DFT results

[PET-OMat, in a cluster expansion on structures that the potential relaxed and DFT didn't] HoLuS3 (R3), pair: Ho Lu: fraction of antisite defects at 1000 K (ML potential cluster expansion) = 48.3 %, ordering energy from an MLIP-based cluster expansion = 2 meV/atom
[PET-OMATPES, in a cluster expansion on structures that the potential relaxed and DFT didn't] RbFeBeAs2 (P42/mmc), pair: Be Fe (remark: from a poor fit): fraction of antisite defects at 1000 K (ML potential cluster expansion) = 50 %, ordering energy from an MLIP-based cluster expansion = -10 meV/atom
[PET-OMATPES, in a cluster expansion on structures that the potential relaxed and DFT didn't] Ti5VSb2 (P-4m2), pair: Ti V: fraction of antisite defects at 1000 K (ML potential cluster expansion) = 83.3 %, ordering energy from an MLIP-based cluster expansion = -2 meV/atom
[PET-OMATPES, in a cluster expansion on structures that the potential relaxed and DFT didn't] orthorhombic LuFeO3, pair: Fe Lu: fraction of antisite defects at 1000 K (ML potential cluster expansion) = 0.0 %, ordering energy from an MLIP-based cluster expansion = 97 meV/atom